crystal	theory	remark	result
a-Te-As (11 at.% As, balance Te)	r2SCAN+rVV10	a learned potential made the glass; this method failed its lab check; its conductivities tend to be low	κ_AF at 600 K 0.145 W/(m K)
amorphous zirconium titanium tantalum oxide (Zr0.67Ti0.25Ta0.08O2.04)	r2SCAN+rVV10	a learned potential made the glass; this method failed its lab check; its conductivities tend to be low	κ_AF at 100 K 0.474 W/(m K); κ_AF at 150 K 0.692 W/(m K); κ_AF at 200 K 0.851 W/(m K); κ_AF at 250 K 0.964 W/(m K); κ_AF at 400 K 1.14 W/(m K); κ_AF at 500 K 1.20 W/(m K)
amorphous Ta55Ba19Ge15Si11 oxide	r2SCAN+rVV10	a learned potential made the glass; this method failed its lab check; its conductivities tend to be low	κ_AF at 100 K 0.302 W/(m K); κ_AF at 150 K 0.388 W/(m K); κ_AF at 200 K 0.449 W/(m K); κ_AF at 250 K 0.493 W/(m K); κ_AF at 400 K 0.572 W/(m K); κ_AF at 500 K 0.599 W/(m K)
amorphous aluminum hafnium tantalum oxide (Al0.4Hf0.36Ta0.24O1.92)	r2SCAN+rVV10	a learned potential made the glass; this method failed its lab check; its conductivities tend to be low	κ_AF at 600 K 1.02 W/(m K)
amorphous aluminum scandium silicon oxide (Al0.55Sc0.35Si0.1O1.55)	r2SCAN+rVV10	a learned potential made the glass; this method failed its lab check; its conductivities tend to be low	κ_AF at 600 K 1.50 W/(m K)
amorphous Ti40Al33Hf27 oxide	r2SCAN+rVV10	a learned potential made the glass; this method failed its lab check; its conductivities tend to be low	κ_AF at 600 K 1.25 W/(m K)
amorphous bismuth gallium lead oxide (Bi0.68Ga0.22Pb0.1O1.45)	r2SCAN+rVV10	a learned potential made the glass; this method failed its lab check; its conductivities tend to be low	κ_AF at 100 K 0.253 W/(m K); κ_AF at 150 K 0.324 W/(m K); κ_AF at 200 K 0.374 W/(m K); κ_AF at 250 K 0.409 W/(m K); κ_AF at 400 K 0.462 W/(m K); κ_AF at 500 K 0.477 W/(m K)
a-Sb-Te-Ge (36 at.% Te and 27 at.% Ge, balance Sb)	r2SCAN+rVV10	a learned potential made the glass; this method failed its lab check; its conductivities tend to be low	κ_AF at 100 K 0.148 W/(m K); κ_AF at 150 K 0.154 W/(m K); κ_AF at 200 K 0.157 W/(m K); κ_AF at 250 K 0.158 W/(m K); κ_AF at 400 K 0.159 W/(m K); κ_AF at 500 K 0.159 W/(m K)